formula  symmetry  method  energy of formation [eV/atom]
SrLa₂HfO₆  R3̄  r2SCAN  -3.58